compound  space group  system  functional  remark  result
Mg-Pd-In compound Mg₅Pd₄In₄  #87  (110) slab, 8.6 Å film  HSE  doubtful  mean density of states in a window of roughly ±0.2 eV centred on EF 0.304 states/eV per atom
ZnIn₄P₄S(112̄0) surface  #160  8.2 Å film  GGA-PBEsol  -  ionization potential (IP) 5.29 eV
NaPdO6I  P312  (11-20) surface, 10.3 Å film  WC  doubtful: it includes the strain energy of another functional's geometry  surface energy γ 1.42 J m⁻²
cesium rubidium gold oxide (CsRbAu₂O₂)  #71  -  HSE  -  bulk elastic modulus 25 GPa
barium strontium zinc fluoride (Ba₃SrZn₃F₁₄)  #157  -  GGA-PBEsol  -  average electron effective mass 0.57 m_0
Sn₄Ge₃C  #215  -  r²SCAN  -  average volume per atom 25.2 A^3/atom
Ga₂AlPAs₂(010) surface  #44  11.9 Å film  LDA  -  CBM depth below vacuum 4.45 eV
La8SbP3Te4  R-3m  Se substituting for P, 1 in 6  PET-OMAD-S (machine-learned potential)  -  substitution energy -0.85 eV